Simulation summary

STF-type SiGeO4 at 325 K and 8 bar, 5% Cl2 in N2, emptied to 0.02 bar by the DFT code (rVV10) -> cyclic working capacity 0.594 mmol/g